compound  system  functional  remark  smallest r(Cl–Hf) to a substrate atom [angstrom]  maximum bond length r<sub>max</sub>(Cl–Hf_surf) [angstrom]  vertical offset Δz from the highest non-H atom of the pre-adsorption surface [angstrom]
bare monoclinic-phase HfO<sub>2</sub> (-111) substrate  Cl atom (bonded to 2 Hf of the surface) of reacted WCl6 (split into Cl5W (on Hf and O) and Cl (on Hf)), coverage 0.76 per nm²  r2SCAN+rVV10  other products may be lower  2.54  2.65  0.6